Calculated properties

At the HSE06 with spin-orbit coupling where it matters, averaged at 300 K, over all directions level, ZnBe2Te3 in Cc shows an avg. m_h* at the HSE06 level of 0.43 m0. At the DFT-r2SCAN level, Rh3Ge2Si in P1 shows a formation energy from the elements of -0.58 eV/atom. According to the study of doping limits (r²SCAN, against HSE06's band edges), the strontium hafnium oxide Sr4HfO6 in R-3c has an n-type Fermi-level limit below E_C of 0.82 eV and a Fermi-level limit for hole doping, measured upward from the top of the valence band of 1.39 eV. According to DFT-r2SCAN, DyPd4P2 in P42/mnm has a bulk modulus B_0 of 157 GPa. At the RPBE level, the (10-10) surface plane of hafnium vanadium germanide Hf3V2Ge3 in P63/mcm shows an E_ads(N) from RPBE of -1.42 eV. According to DFT-r2SCAN, SrCd2As2 in P-3m1 has a bulk modulus B_0 of 53 GPa. At the r²SCAN+rVV10 level, the manganese hafnium bromide MnHfBr6 in R3 shows a formation energy from the elements of -1.45 eV/atom. According to DFT-r2SCAN, the C15 Al2La (110) surface has an E_vac − E_F of 3.65 eV.